Calculated properties

pseudomorphic Al$_{0.25}$Ga$_{0.75}$N/GaN(0001), Ga atom (bonded to 3 N at 1.87 Å; 2.4 Å from the defect's centre; 1.7 Å into the Al0.25Ga0.75N from the interface at the Ga face (0001) of GaN) at an N vacancy (charge +3; 1.0 Å into the Al0.25Ga0.75N from the interface at the Ga face (0001) of GaN) in a stack / HSE06 (remark: one small model of the interface; the alloy is an ordered stand-in) / IAO partial charge on Ga in the ground state: 0.88 e
the transition state of the gas-phase protolysis MoH2Cp2 + CH3CH2OH → MoH(CH3CH2O)Cp2 + H2, singlet path / ωB97X-D3(BJ) / imag. freq. (abs. value): 1375 1/cm / Mo–H distance for the extra bond between the two reactants: 2.42 Å / Mayer bond order of the additional Mo–H bond between the two reactants: 0.14 / total Hirshfeld charge of the reactant 1 fragment: 0.30 e
Al4 As1 Sb3 (P$\bar{4}$3m), Se$_{\mathrm{Sb}}$ defect, ordered alloy, chemical potentials referenced to the elemental phases / HSE06 (remark: not checked against measurements) / formation energy ΔE$_f$ with the Fermi level at the center of the bandgap: -0.71 eV / defect charge state q (E$_F$ at midgap): 1 e / formation energy at the VBM for charge state +1: -1.42 eV
Si-N bond breaking by HF(aq) in SiCN modeled as a SiF$_3$-N(CH$_3$)SiH$_3$ cluster, 3 extra explicit H2O, [etchant] = 1 M, associative pathway / r2SCAN-D4/SMD//B3LYP-D4 (remark: this method missed its lab check; in ωB97M-V/SMD it lies below a neighboring minimum, so is no barrier from that side) / ΔG(separated reactants → TS2) at 25 °C (H transfer): -1.0 kJ mol⁻¹
O3 adsorbed on bare TiC(100), coverage 0.82 per nm², intact / vdW-DF2 (remark: the same calculation in r2SCAN+rVV10 missed its lab check; at best metastable, as a reacted form is lower in r2SCAN+rVV10) / adsorption energy, defined as E(adsorbate/surface) − E(surface) − E(free adsorbate): -2.56 eV
hydroxylated α-cristobalite SiO$_2$(101) with 4.9 single silanols per nm², reaction O-Co(acac)2* + H2O → O-Co(OH)(acac)* + Hacac (co-reactant's ligand exchange; following O-H* + Co(acac)3 → O-Co(acac)2* + Hacac; the grafted Co is bonded to one O and one OH of the surface), 1.63 nm² supercell / r2SCAN+rVV10 (remark: this method missed its lab check on barriers; a lower path may exist; a spin crossing wasn't calculated) / activation barrier relative to the adsorbed state: 1.00 eV / reverse barrier height with respect to the products in their adsorbed state: 0.02 eV
Ti substituting for Hf at the (011) twin boundary in monoclinic HfO2, substituting on the most compressed Hf site, charge 0, one solute atom per 1.13 nm² / r2SCAN (remark: not checked against measurements) / ΔE$_{seg}$ from a substitutional site in bulk HfO$_2$ (negative = attractive): -0.13 eV
unsupported (0001) nanosheet of 7 cation layers taken from the wurtzite polymorph of AlN (P6_3mc), 2×2 supercell, 3 OH⁻ added on the face P points toward and 3 H⁺ on the opposite face, 1 substitutional Sc_Al per 33 Å² in the middle layers / r2SCAN+rVV10 (remark: not checked against measurements; sensitive to the arrangement of H; its sign can depend on which middle layer the dopants took) / Δ[E$_{vac}$(+P face) − E$_{vac}$(−P face)] on doping: -0.07 eV
bare m-WO$_3$(001) surface, etch step *OH + *OH → *O + H2O(g) (H2O forming from OH and a neighbouring OH; once the site has reacted with 2 HF), 1.08 nm² supercell / transition-state theory on r2SCAN+rVV10 (remark: not checked against measurements; the initial surface may have a lower form; the products lie above the transition state) / log10 of the rate constant for crossing the barrier (in s⁻¹) at 25 °C: -0.2 / log10 of the rate constant for crossing the barrier (in s⁻¹) at 250 °C: 5.5 / log10 of the rate constant for crossing the barrier (in s⁻¹) at 600 °C: 8.6
zinc-blende GaP (F$\bar{4}$3m), Pt$_{\mathrm{Ga}}$ defect, M$_{tot}$ = 1 μ_B at q = 0, M$_{tot}$ = 0 μ_B at q = -1 / DD-r2SCAN (remark: the spin is unsure) / mass-weighted lattice relaxation ΔQ between the 0 and -1 charge states: 3.03 amu^½ Å / largest atomic displacement between the 0 and -1 charge states: 0.15 Å
added hydrogen atom in amorphous W$_4$N, individual cell, highest-lying saddle on the easiest path for long-range transport, W at 1.70, 1.77, 1.80 Å, zero-point vibrational energy omitted / r2SCAN (remark: not checked against measurements; for H in metallic glasses such barriers are mostly above the measured ones; a learned potential made the glass) / per-atom permeation barrier relative to gaseous H$_2$: 0.75 eV / diffusivity activation energy (E$_a$): 0.91 eV
a 4-atom Ni cluster on bare AlN(10-10), lowest form found, unreacted with the surface / rev-vdW-DF2 (remark: the same calculation in r2SCAN+rVV10 missed its lab check) / average adatom–adatom binding energy per atom of the cluster, isolated-adatom reference (positive = attractive): 0.70 eV / energy cost of splitting off one atom as an isolated adatom: 0.82 eV
interstitial O in amorphous Ga-Zn oxide (Ga:Zn = 2:1), mean over sites / r2SCAN (remark: a learned potential made the glass; not checked against measurements, and a related check on crystals missed; the RPA puts such levels lower in energy) / E$_{CBM}$ - E(0/−2): 1.40 eV
β-Ga2O3 (C2/m), Ca on Ga's site next to Zr on Ga's site, charge 0, on the Ga site with 6 O at 1.94 to 2.07 Å / r2SCAN / Q_O (Bader, single atom at r = 1.4 Å from the defect centre): -1.31 e / Q_O (Bader, single atom at r = 1.6 Å from the defect centre): -1.34 e / 2-atom average of the O net atomic charge (Bader) at 2.6 Å from the defect center: -1.33 e / 2-atom average of the O net atomic charge (Bader) at 2.7 Å from the defect center: -1.33 e / Q_O (Bader, single atom at r = 3.4 Å from the defect centre): -1.31 e / Q_O (Bader, single atom at r = 3.5 Å from the defect centre): -1.34 e
unsupported 8-cation-layer Hf$_{0.5}$Zr$_{0.5}$O$_2$ (011) slab cleaved from the antipolar Pbca phase, indexing cell: 10.0 × 5.2 × 5.1 Å, cation order: alternating Hf/Zr planes, H$_2$O coverage: 3 per 73 Å² cell on each face / r2SCAN+rVV10 (remark: not checked against measurements; sensitive to the arrangement of H) / relaxation of the metal-layer spacing d_1,2 compared with the bulk crystal (first layer on the side with the higher vacuum energy level): -4.2 % / relaxation of the metal-layer spacing d_2,3 compared with the bulk crystal (first layer on the side with the higher vacuum energy level): 2.4 % / relaxation of the metal-layer spacing d_3,4 compared with the bulk crystal (first layer on the side with the higher vacuum energy level): -0.9 % / relaxation of the metal-layer spacing d_4,5 compared with the bulk crystal (first layer on the side with the higher vacuum energy level): 0.7 % / relaxation of the metal-layer spacing d_5,6 compared with the bulk crystal (first layer on the side with the higher vacuum energy level): -0.8 % / relaxation of the metal-layer spacing d_6,7 compared with the bulk crystal (first layer on the side with the higher vacuum energy level): 2.1 %
amorphous In-Zn-O with In:Zn = 1:2, O atom (bonded to 3 In and 1 Zn; 3.76 Å from the defect) at interstitial H (charge +1; as a hydroxyl; nearest metals Zn at 2.3 Å, Zn at 2.4 Å, In at 2.5 Å, Zn at 2.5 Å and Zn at 2.6 Å) / HSE06 on r2SCAN geometries (remark: such values missed their lab check; a learned potential made the glass) / ¹⁷O quadrupolar coupling constant C_Q: 2.94 MHz
CoCl$_2$ + H$_2$O → CoH(OH)Cl$_2$ (gas phase, oxidative addition) / PBE0-D3(BJ)//ωB97X-D3(BJ) (remark: the same calculation in ωB97M-V missed its lab check on activation energies) / enthalpy barrier at 298 K with respect to the free reactants on the doublet potential energy surface: 259.3 kJ mol⁻¹
reaction ZrF* → Zr* + F* on Al-terminated D023-ZrAl$_3$(110) / rev-vdW-DF2 (remark: this method puts whole depositions too far uphill) / ΔE of reaction with adsorbates at infinite separation: 0.70 eV
defect complex of an oxygen vacancy and an added hydrogen atom near the a-HfO$_2$/a-Al$_2$O$_3$ heterointerface, 0.9 Å from interface 1 on the amorphous HfO$_2$ side / HSE06 (remark: one site in one model; the defect moves or rebonds away from this site; a lower structure may be missing; the passivant doesn't stay bonded at the defect; includes a wider rearrangement of the stack; not checked against measurements) / binding energy of H relative to a free H atom (positive if bound), charge state +2 before and after binding: 0.36 eV / hydrogen binding energy (positive when bound, relative to the free atom) for E$_F$ at the top of the valence band of amorphous HfO$_2$: 5.32 eV / E$_b$(H) at E$_F$ = midgap of a-HfO$_2$ (vs. free H atom, E$_b$ > 0 means bound): 2.54 eV
Mo1 N1 (Pnma), vacancy-assisted Ir migration, on the Mo site, paired with a V_Mo, axes b < c < a, rich limits from the pure elements or spontaneous vacancy formation, competing phases ignored / r2SCAN (remark: this method missed its lab check; the perfect host can distort, which makes this less sure; diffusion in real samples may be far faster) / activation energy of diffusion with equilibrium vacancies, Mo-rich: 3.16 eV / activation energy of diffusion with equilibrium vacancies, N-rich: 2.13 eV
Al7BN8 (Cm), W on B's site, an ordered alloy / DD-RSH-CAM / ZPL position for electron capture by a center of charge +2: 3.53 eV / relaxation energy E$_{rel}$ (electron capture, initial charge +2): 0.85 eV / ⟨ħω⟩ (e⁻ capture, initial q = +2): 97 meV / Huang–Rhys factor (lower bound) for electron capture in the +2 charge state: 8.8 / classical nonradiative multiphonon (NMP) barrier for electron capture in charge state +2: 2.11 eV / emission peak energy for radiative electron capture in charge state +2: 2.68 eV
gas-phase ligand exchange between TaBr$_5$ and SiH(CH$_3$)$_3$ to form TaHBr$_4$ and SiBr(CH$_3$)$_3$ / ωB97X-D3(BJ) / entropy of reaction at 298 K and 1 bar: 13.6 J/(mol K) / zero-point energy correction to the reaction enthalpy: 0.5 kJ mol⁻¹
the aqueous oxidation of the Si-H bond of Si(SiH3)F2-H (a cluster model of silicon) by H2O2 with HF, 3 further explicit waters, etchant at 1 mol/L, its parts already together, multistep oxidation / r2SCAN-D4/SMD//B3LYP-D4 (remark: this method missed its lab check) / Δ‡G at 25 °C (greatest increase from the reactants or any preceding local minimum): 39.3 kJ mol⁻¹ / log10 of the per-bond transition state theory rate in s⁻¹ at 25 °C with 1 M preformed etchant complex: 5.9
amorphous In-Ga-O with In:Ga = 2:1, Ga atom (bonded to 4 O; to 5 O without the defect; 2.89 Å from the defect) at interstitial H (charge -1; as a hydroxyl; nearest metals In at 2.8 Å, In at 2.9 Å, Ga at 2.9 Å, In at 3.0 Å and In at 3.1 Å) / r2SCAN (remark: not checked against measurements; a learned potential made the glass; metals trap two of the electrons, and in HSE06 such forms are almost never as stable as charge +1; includes a lasting rearrangement of the glass; without the cell's charged background, about 0.2 eV higher per unit of positive charge; with the core hole its sign may differ) / initial-state Ga 1s binding energy relative to the average for gallium in the defect-free film: 0.22 eV / initial-state Ga 1s core-level binding energy shift relative to the same atom in the defect-free structure: -0.30 eV
wurtzite CdSe (P63mc) with In on 1.39% of the Cd sites (2.4×10²⁰ cm⁻³), periodic array of neutral dopants, at the undoped r2SCAN+rVV10 lattice / r2SCAN (remark: not checked against measurements) / average relative lattice constant change expected on relaxing the supercell: 0.089 % / strain along the c axis if the cell were allowed to relax: 0.139 % / strain ⊥ c expected on cell optimisation: 0.063 % / fractional lattice constant change divided by dopant number density: 3.63 Å^3 / theoretical E$_g$(strained) − E$_g$(unstrained) for the dopant-induced lattice strain alone: -0.008 eV
adsorbate-free In$_{0.5}$Ga$_{0.5}$As(110), etch step *GaBr2 + HBr(g) → *GaBr2-Br + H (on 1 As), where Br is shared with In (HBr splitting its H-Br bond; once the site has reacted with 2 HBr), cell area 1.46 nm² / r2SCAN+rVV10 (remark: the alloy is an ordered stand-in) / zero-point vibrational energy (ZPVE) correction to the pre-reaction adsorption energy: 0.04 eV / zero-point energy difference, product minus isolated reactants: 0.05 eV
the gas-phase reaction Al(CH3)3 + HOSiH2OSiH2OH → Al(OSiH2OSiH2OH)(CH3)2 + CH4, path: direct proton transfer from the second OH; second reactant: a molecular model of a pair of neighbouring silanols; surface modeled: silica / transition-state theory with Eckart tunneling on CCSD(T)//ωB97X-D3(BJ) (remark: not checked against measurements; overstated, as the saddle lies below the reactants) / base-10 logarithm of the limiting high-pressure rate constant k$_∞$ in cm³ molecule⁻¹ s⁻¹ at 100 °C: -12.4 / base-10 logarithm of the limiting high-pressure rate constant k$_∞$ in cm³ molecule⁻¹ s⁻¹ at 200 °C: -13.1 / base-10 logarithm of the limiting high-pressure rate constant k$_∞$ in cm³ molecule⁻¹ s⁻¹ at 300 °C: -13.5 / base-10 logarithm of the limiting high-pressure rate constant k$_∞$ in cm³ molecule⁻¹ s⁻¹ at 400 °C: -13.7
B1 MgO, nearest-neighbor Al$_{\mathrm{Mg}}$–Ti$_{\mathrm{Mg}}$ pair, charge +1, spin 1, about C2v symmetry, nucleus: Ti with 6 O at 2.14 to 2.17 Å, part of the defect and with the most spin / HSE06 (remark: transition-metal guests' couplings missed their lab check; much of the isotropic part may be the PAW potential's error; the orbital term is left out, and may be large) / ⁴⁷Ti hyperfine matrix eigenvalue with the smallest absolute value: 25.9 MHz / principal titanium-47 hyperfine parameter of intermediate magnitude: 43.0 MHz / principal value of A(⁴⁷Ti) with the largest magnitude: 45.3 MHz / core spin-polarisation contribution to the ⁴⁷Ti Fermi contact term: 50.4 MHz
fluorine-terminated rutile SnO$_2$(110) at 9.3 F nm⁻², reaction Sn(C2H5)* + F* + Zn(C2H5)2(g) → Sn(C2H5)2* + ZnF(C2H5)(g) at a top Sn atom (originally bonded to 5 O and 1 F), 1.29 nm² supercell / HSE06-D3(BJ)//r2SCAN+rVV10 (remark: not checked against measurements; a state may be metastable; sensitive to the slab's thickness) / ΔE of ligand uptake: 2.02 eV
low-density amorphous InGaZnO$_4$ (4.75 g/cm³), H atom (neighbours Zn at 1.62 Å (which has 3 O), In at 1.93 Å (4 O), In at 2.22 Å (3 O); nearest O at 2.50 and 2.55 Å) at an O vacancy holding one H (charge -1; as H on metal; the missing O was bonded to 3 In; nearest metals In at 1.7 Å, In at 1.7 Å, In at 2.2 Å, Zn at 3.1 Å and Zn at 3.3 Å) / LAK on r2SCAN geometries (remark: such values missed their lab check, which had only other elements; a learned potential made the glass; it may ionize in a larger cell; metals trap two of the electrons, and in HSE06 such forms are almost never as stable as charge +1; the sign means little, as η is near 1) / ²H C_Q: -0.053 MHz / quadrupolar asymmetry: 0.91
O-vacancy defect near the Hf$_{0.5}$Zr$_{0.5}$O$_2$(100) (orthorhombic)/Al$_2$O$_3$ (amorphous) interface, 2.3 Å into the amorphous Al2O3 from interface 1, total charge 0, reaction: the O vacancy + H2 → 2 H on its cations / r2SCAN (remark: one path at one site in one model; not checked against measurements) / energy of the reaction-path starting point relative to the neutral site and H$_2$ at infinite separation: 0.57 eV / relative energy of the transition state (zero: separated neutral site and H$_2$ gas molecule): 1.39 eV / final-state energy relative to the isolated neutral site and gas-phase H$_2$: -0.69 eV
amorphous Ga-Zn-O with Ga:Zn = 1:1, O atom (bonded to 1 Ga and 2 Zn; 3.61 Å from the defect) at an O vacancy (charge +2; the missing O was bonded to 1 Ga and 3 Zn; nearest metals Ga at 2.2 Å, Zn at 2.7 Å, Zn at 2.8 Å, Zn at 2.8 Å and Zn at 3.1 Å) / LAK on r2SCAN geometries (remark: such values missed their lab check; a learned potential made the glass; includes a lasting rearrangement of the glass; the sign means little, as η is near 1) / ¹⁷O quadrupolar coupling constant C_Q: -4.49 MHz